Computed values

With GGA-PBE, we obtain for NiAs-type TiS (remark: doubtful: it includes the strain energy of another functional's geometry) a ΔE (vs. R3̄m phase) of -88.23 meV per atom.

With r²SCAN, we obtain for MgS2 in P63/mmc a ΔE (vs. R3̄m phase) of 2.79 meV per atom.

With WC, we obtain for GeSb₂Te₄ in No. 119 (remark: doubtful: it includes the strain energy of another functional's geometry) a ΔE (vs. R3̄m phase) of 16.61 meV per atom.

Calculations on HfZrO4 in Cmmm with GGA-PBEsol yield a ΔE (vs. R3̄m phase) of 9.85 meV per atom.

With PET-MAD-S 1.6 (machine-learned potential), we obtain for CaGa₂ in No. 141 a ΔE (vs. R3̄m phase) of -143.0 meV per atom.

Calculations on Ag with GGA-PBEsol (remark: doubtful) yield a ΔE (vs. R3̄m phase) of -0.06 meV per atom.

With GGA-PBE, we obtain for HfSnS₄ in No. 14 a ΔE (vs. R3̄m phase) of -164.5 meV per atom.

Calculations on ScAlN₂ in No. 141 with optB86b-vdW (remark: doubtful: it includes the strain energy of another functional's geometry) yield a ΔE (vs. R3̄m phase) of 45.47 meV per atom.

With SevenNet-0 (machine-learned potential), we obtain for tetragonal LaOF in P4/nmm a ΔE (vs. R3̄m phase) of -1.60 meV per atom.

With GGA-PBEsol, we obtain for wurtzite SiGe in No. 186 (remark: doubtful: it includes the strain energy of another functional's geometry) a ΔE (vs. R3̄m phase) of 13.73 meV per atom.

Calculations on SiC in No. 194 with r²SCAN+rVV10 (remark: doubtful: it includes the strain energy of another functional's geometry) yield a ΔE (vs. R3̄m phase) of 116.6 meV per atom.

With LDA (VWN), we obtain for Mg3ZnO4 in Cmmm (remark: doubtful: it includes the strain energy of another functional's geometry) a ΔE (vs. R3̄m phase) of -2.98 meV per atom.

Calculations on CdCl₂ in No. 164 with r²SCAN+D3(BJ) yield a ΔE (vs. R3̄m phase) of 0.96 meV per atom.

Calculations on monoclinic CaC₂-III with r²SCAN yield a ΔE (vs. R3̄m phase) of -51.87 meV per atom.

With PET-MAD-S 1.6 (machine-learned potential), we obtain for GaS in No. 216 (remark: doubtful: it includes the strain energy of another functional's geometry) a ΔE (vs. R3̄m phase) of 704.9 meV per atom.

With non-SCC DFTB+LJ (tight binding), we obtain for cubic diamond (C) (remark: doubtful: it includes the strain energy of another functional's geometry) a ΔE (vs. R3̄m phase) of 219.0 meV per atom.

Calculations on LiCoO₂ in No. 123 with LDA+U (remark: doubtful) yield a ΔE (vs. R3̄m phase) of 278.7 meV per atom.

Calculations on HfZrSe₄ in No. 65 with GGA-PBE yield a ΔE (vs. R3̄m phase) of -186.2 meV per atom.

Calculations on h-MgO with GGA-PBEsol yield a ΔE (vs. R3̄m phase) of 6.19 meV per atom.

Calculations on FeCl2 in Fm-3m with PET-OMat-S (machine-learned potential) (remark: not the ground state; doubtful: it includes the strain energy of another functional's geometry) yield a ΔE (vs. R3̄m phase) of 365.5 meV per atom.